Simulation summary

compound & case & method & remark & mean BEC of Gd [e] & mean BEC of Hf [e] & mean BEC of O [e] \\
\hline
Gd-doped tetragonal (P42/nmc) HfO$_2$ with Gd on 6.25% of cation sites and compensating vacancies on 1.56% of O sites & Hf$_{30}$Gd$_2$O$_{63}$ SQS supercell, one configuration, matched to the polar phase's (111) plane at -2% biaxial strain, own lowest-energy orientation & r2SCAN+rVV10 & the tetragonal cell is distorted, and is tetragonal only on average & 4.03 & 5.15 & -2.58 \\